DFT-r2SCAN run on diffusion of the pair of substitutional Mn and a vacancy on Ru sites along the Σ3 (112)[1-10] symmetric tilt grain boundary in CsCl-type RuAl (remark: not checked against measurements) finished: E_seg relative to the same defect in bulk RuAl (negative = bound) = -0.41 eV